First-principles data

At the rev-vdW-DF2 level, Br8 Li1 Sb1 Sn2 (space group No. 99) (remark: doubtful) shows an average DOS within approximately ±0.4 eV of the Fermi level of 0.175 states/eV per atom.